atomic F adsorbed on GaN(0001), with OH on three in four of the top Ga atoms and H2O on the rest, coverage 0.95 per nm² | r2SCAN+rVV10 (remark: the slab has an unscreened polarization field; the surface is metastable, as it has a lower form; a bond of the surface opens) | distortion energy of the surface on adsorption: 3.23 eV | interaction energy of the deformed adsorbate and surface: -5.22 eV | Ec^nl contribution to E_ads: -0.12 eV | adsorption-induced change in zero-point energy: 0.06 eV | maximum adsorbate vibrational wavenumber (harmonic approximation): 487 cm⁻¹
SiH2Cl2 adsorbed on Si(100)-(2×1), with one OH and one H on each dimer, and every OH on the same side of the row, coverage 0.85 per nm², intact | r2SCAN+rVV10 | distortion energy of the surface on adsorption: 0.04 eV | ΔE_def of the adsorbate: 0.03 eV | interaction energy of the deformed adsorbate and surface: -0.53 eV | Ec^nl contribution to E_ads: -0.23 eV | adsorption-induced change in zero-point energy: 0.03 eV | maximum adsorbate vibrational wavenumber (harmonic approximation): 2302 cm⁻¹